crystal, space group, case, theory, remark, result
"bond-cleaving attack of water, assisted by ethylenediamine (en), on the Si–N bond of the Si3N4 cluster model Si(OH)3-NH2 in the aqueous phase", -, "3 additional explicit H₂O, etchant at 1 mol L⁻¹, associative reaction path", ωB97M-V/SMD//B3LYP-D4, this method missed its lab check, "relative electronic energy of the pre-reactive complex (separated reactants set to zero) -56.7 kJ/mol; electronic energy change from the isolated reactants to the first TS (silicon–oxygen bond formation and hydrogen transfer) -21.3 kJ/mol; electronic energy of adduct IM1 with respect to the separated reactants -62.7 kJ/mol; electronic energy of the second transition state (hydrogen transfer) with respect to the isolated reactants -60.6 kJ/mol; electronic energy of the second intermediate (adduct) relative to the isolated reactants -84.7 kJ/mol; ΔE(TS3, Si–N cleavage) relative to isolated reactants -62.9 kJ/mol"
"loss of one H atom from adsorbed HN(CH3)2 to the Mo(110) surface, leaving N(CH3)2* and H*", -, -, r2SCAN+rVV10//rev-vdW-DF2, the same calculation in rev-vdW-DF2 missed its lab check, "E_TS − E_IS, with the adsorbed reactant as initial state 0.85 eV; E_a,app (from the gas-phase reactant) -0.59 eV"
gaseous In2(C7H17N2O)2(Me)4 (C7H17N2O has SMILES CN(C)CC([O-])CN(C)C), -, "from the crystal with space group P-1, 1 formula unit per primitive cell, an ordered model of a disordered crystal", rev-vdW-DF2, -, molecular dipole moment 0.00 D; smallest harmonic vibrational wavenumber ν̃_min 9 1/cm; average In–O bond length 2.234 Å; average In–C bond length 2.173 Å
asymmetric 48.9° grain boundary (1 -4 0)/(-10 -2 7) (Σ51) in CsCl-type RuAl, -, -, r2SCAN, "without spin, though a magnetic state lies lower", "maximum interstitial hole radius, hole centre to nearest atom centre 2.16 Å"
5-layer stack of MoS2 in AbA BcB AbA BaB CbC stacking, -, "site order: bottom to top, uppercase = anion", rev-vdW-DF2 with spin-orbit coupling, not checked against measurements, VB edge position at Γ relative to E_vac on the upper side -5.446 eV; contribution of layer 1 from the bottom to the valence band maximum 10 %; contribution of layer 2 from the bottom to the valence band maximum 41 %; contribution of layer 3 from the bottom to the valence band maximum 34 %; contribution of layer 4 from the bottom to the valence band maximum 13 %; contribution of layer 5 from the bottom to the valence band maximum 2 %
α-quartz SiO2, -, "complex formed by Mg substituting for Si and Sn substituting for Si, overall spin moment 1 μB when the defect charge is -1, 0 μB when it is -2, metastable arrangement when it is -2", HISS, such values missed their lab check, photoluminescence linewidth at 0 K for recombination of a conduction-band electron with the defect in charge state -1 0.56 eV; luminescence band width at 0 K for capture of a hole by the defect with charge -2 0.51 eV
one H substituting for O in amorphous In-Ga-Zn oxide (In:Ga:Zn = 1:2:1), -, "q = -1, H–In = 1.76 Å, H–Zn = 1.94 Å, nearest O at 2.67 Å from H", r2SCAN, a learned potential made the glass; this method's wavenumbers just missed their lab check, highest-frequency H vibrational mode (harmonic) 1656 1/cm; H Bader charge -0.39 e
the gas-phase dissociation TiF4(PMe3) → TiF3(PMe3) + F, -, -, PBE0-D3(BJ)//ωB97X-D3(BJ), not checked against measurements, bond dissociation energy D_0 5.20 eV
Si, -, "complex formed by substitutional N and interstitial O, most stable geometry for each charge state", r2SCAN, -, "transition level ε(0/−) measured from the VBM 0.72 eV; pressure coefficient of the (0/-1) charge transition level with respect to the valence band edge -17 meV/GPa; pressure dependence of the (0/-1) level depth below E_C, d(E_C − E_T)/dP 0 meV/GPa"
amorphous Si3N4 with 4.3 NH2 and 4.3 NH per nm², -, "reaction N-H* + HfCl4 → N-HfCl3* + HCl at a full inhibitor layer of acetylacetone (enol) (bound by Hacac + NH2* → C5H7O2* + NH3; 3.4 per nm²), 1.16 nm² cell, gas at 10 Pa", transition-state theory on HSE06-D3(BJ)//r2SCAN+rVV10, not checked against measurements; an unconfirmed saddle; its edge-sharing tetrahedra may be unusually reactive; one patch of a glass that a learned potential made; the slab has a lower form; with estimated vibrations, "log10 of the net rate per site in s⁻¹ at 150 °C, for this reaction in the absence of competing ones -22.0; log10 of the net rate per site in s⁻¹ at 250 °C, for this reaction in the absence of competing ones -15.9; log10 of the net rate per site in s⁻¹ at 350 °C, for this reaction in the absence of competing ones -13.5"
an adatom of Li on free-standing monolayer h-BN, -, -, HSE06, not checked against measurements, formation energy of the neutral defect relative to bulk bcc Li 1.54 eV
"Cl atom transfer from adsorbed SiCl2CH3 to the Si-terminated TaSi2(10-12) surface, leaving SiClCH3*", -, -, RPBE//rev-vdW-DF2, -, "E_TS − E_IS, with the adsorbed reactant as initial state 0.33 eV"
bare Ir(111), -, "C atom (bonded to 3 H and N; one of 8 alike) of intact adsorbed Ti(NMe2)4, coverage 0.98 per nm²", r2SCAN+rVV10, -, minimum C–H bond length 1.09 Å; C-H bond length (max) 1.10 Å; d_C-N 1.47 Å; vertical distance above the highest heavy atom of the adsorbate-free surface 2.9 Å
gas-phase reaction [Ga(NEtMe)3]2 → 2 Ga(NEtMe)3, -, -, PBE0-D3(BJ), not checked against measurements, dissociation enthalpy (T = 298 K) 164.4 kJ/mol; entropy change of the reaction at 298 K and 1 bar 253 J/(mol K)
amorphous InGaZnO4 of low density (5.24 g/cm³), -, "Zn atom (neighbours O at 1.94, 2.05 and 2.09 Å; H at 1.54 Å; nearest metal Ga at 2.70 Å; 1.54 Å from the defect) at an O vacancy holding one H (charge -1; as H on metal; the missing O was bonded to 2 In and 2 Zn; nearest metals In at 1.7 Å, Zn at 1.8 Å, In at 2.1 Å, Zn at 2.3 Å and Ga at 3.4 Å)", HSE06 ΔSCF on r2SCAN geometries, "not checked against measurements; a learned potential made the glass; it may ionize in a larger cell; metals trap two of the electrons, and in HSE06 such forms are almost never as stable as charge +1; without the cell's charged background, about 0.2 eV higher per unit of positive charge", Zn 2p BE shift vs. mean Zn BE of the defect-free film -0.63 eV
the gas-phase ion-pair formation e⁻ + RhF3 → RhF2⁺ + F⁻ + e⁻, -, -, CCSD(T)//ωB97X-D3(BJ), not checked against measurements, thermochemical threshold at 0 K 9.99 eV
ZnTe, F-43m, interstitial Mg, HSE06, a lower state may be missing; this method missed its lab check, most positive stable charge state 2 e
glassy MgSiO3, -, "reaction Mg-O + H2O → Mg-OH + H-O of one molecule with one Mg-O bond, at a representative 2.35 Å Mg–O bond, with the attacked Mg coordinated by 6 O, and the leaving O by 1 Si and 3 Mg at 79°, 113° and 126° to that bond", rev-vdW-DF2 on r2SCAN+rVV10 geometries, the same calculation in r2SCAN+rVV10 missed its lab check on reaction energies; a learned potential made the glass; other bonds change too; the search is unsure in glasses with a metal; the molecule falls apart with no barrier, "Δ_rE relative to the infinitely separated molecule and glass, negative if exoergic 0.61 eV"
antiparallel bilayer of GaSe-type AlS on H-MoTe2 midway between AbA BaaB and AbA CbbC stacking, -, "sites labeled bottom to top, uppercase for anions and lowercase for cations, strained to the same lattice parameter", optB86b-vdW, not checked against measurements, "out-of-plane potential difference (top minus bottom, in vacuum) 52.6 mV"
"vacancy-compensated Ca-doped ZrO2 (monoclinic, P21/c) with 3.12% Ca on cation sites and 1.56% vacancies on O sites", -, "ε_xx = ε_yy = -3% referred to the polar phase's (001) plane, this phase's own lowest-energy orientation, one SQS realization, Zr31CaO63", HSE06 on r2SCAN+rVV10 geometries, not checked against measurements, theoretical energy gap (counting any defect levels) 5.24 eV
TiCl4 on GaAs(110) where each outermost Ga holds one OH and each outermost As holds one H, -, "adsorbed without dissociation, 0.74/nm²", r2SCAN+rVV10, "not checked against measurements; the surface is metastable, as it has a lower form; at best metastable, as a reacted form is lower in r2SCAN+rVV10", adsorption energy (negative if bound) -1.17 eV
B3-type GaN with cation-site occupancies of 12.5% Mg and 12.5% Hf, -, "0 GPa, Ga36Mg6Hf6N48 quasirandom supercell, single configuration", r2SCAN+rVV10, -, effective CN of Ga 4.0; mean bond length around Ga 1.955 Å; effective CN of Hf 4.0; mean bond length around Hf 2.036 Å; effective CN of Mg 4.0; mean bond length around Mg 2.055 Å
"H atom transfer from adsorbed CH3N(CH3)CH2CHN(CH3)CH3 to the Si-terminated NiSi2(111) surface, leaving CH3N(CH3)CH2CHN(CH2)CH3*", -, -, rev-vdW-DF2, not checked against measurements, "surface reaction energy ΔE, each adsorbate in its own cell 0.22 eV"
a-Al2O3 with an OH site density of 7.2 sites/nm², -, "reaction C4H10O3P* + H* → C4H10 + HO3P* at a full inhibitor layer of butylphosphonic acid (bound by BuPO3H2 + OH* → PC4H10O3* + H2O; 5.4 per nm²), 1.11 nm² supercell", transition-state theory on rev-vdW-DF2//r2SCAN+rVV10, r2SCAN+rVV10 missed its lab check on layers' densities and losses; a higher saddle may lie on the way; one patch of a glass that a learned potential made; other bonds change too; the loss may only thin the layer; the slab has a lower form; with estimated vibrations, "log10 of the net rate per site in s⁻¹ at 150 °C, for this reaction in the absence of competing ones -26.0; log10 of the net rate per site in s⁻¹ at 250 °C, for this reaction in the absence of competing ones -18.6; log10 of the net rate per site in s⁻¹ at 350 °C, for this reaction in the absence of competing ones -13.5; log10 of the net rate per site in s⁻¹ at 450 °C, for this reaction in the absence of competing ones -9.8"